Simulation summary

Formula & Case & Functional & Remark & Result \\
\hline
decomposition step of surface-bound cyclic CH$_2$CH$_2$CH$_2$CHCH to cyclic CH$_2$CH$_2$CHCHCH plus adsorbed H on Mo(110) & - & r2SCAN+rVV10//rev-vdW-DF2 & the same calculation in rev-vdW-DF2 missed its lab check & forward barrier E$_a$,fwd, referenced to the adsorbed reactant 0.33 eV; E$_a$,app (from the gas-phase reactant) -1.76 eV \\
CHCCHCCCHCO* → CHCCHCCCH* + CO* on Ru(10$\bar{1}$1) & - & rev-vdW-DF2 & this method missed its lab check & forward barrier E$_a$,fwd, referenced to the adsorbed reactant 1.03 eV \\
H atom transfer from adsorbed CH$_3$C(CH)NCH to the Si-terminated CoSi$_2$(111) surface, leaving CH$_2$C(CH)NCH* & - & r2SCAN+rVV10//rev-vdW-DF2 & the same calculation in rev-vdW-DF2 missed its lab check & forward barrier E$_a$,fwd, referenced to the adsorbed reactant 0.88 eV \\
cleavage of chlorine from surface-bound SiHCl$_3$, with SiHCl$_2$ and Cl both staying adsorbed, on C54-TiSi$_2$(111) terminated by silicon & - & optB88-vdW//rev-vdW-DF2 & the same calculation in rev-vdW-DF2 missed its lab check; an adsorbed state has a lower form, perhaps behind a barrier; a pose with a barely broken bond is lower; a lower path, on which other bonds change too, may exist & forward barrier E$_a$,fwd, referenced to the adsorbed reactant 0.71 eV \\
reaction Rh(acac)* → Rh(CH3C(O)CHC(CH2)O)* + H* on Rh(211) & acac: acetylacetonate & rev-vdW-DF2 & this method missed its lab check & forward barrier E$_a$,fwd, referenced to the adsorbed reactant 0.42 eV \\
C$_2$H$_4$(ads) → CH$_2$CH(ads) + H(ads) on tetragonal MoSi$_2$(110) (Mo/Si termination) & - & rev-vdW-DF2 & this method missed its lab check & forward barrier E$_a$,fwd, referenced to the adsorbed reactant 0.58 eV; E$_a$,app (from the gas-phase reactant) -0.67 eV \\
reaction Ru(Me-amd)2(CO)2* → Ru(Me-amd)(CO)2* + Me-amd* on Ru/Si-terminated CsCl-type RuSi(110) & Me-amd: N,N'-dimethylacetamidinate & rev-vdW-DF2 & this method missed its lab check; DFT didn't follow the whole path & forward barrier E$_a$,fwd, referenced to the adsorbed reactant 0.43 eV; E$_a$,app (from the gas-phase reactant) -0.54 eV \\
the reaction SiHF2* → SiHF* + F* on Ir(211) & - & RPBE//rev-vdW-DF2 & - & forward barrier E$_a$,fwd, referenced to the adsorbed reactant 0.98 eV \\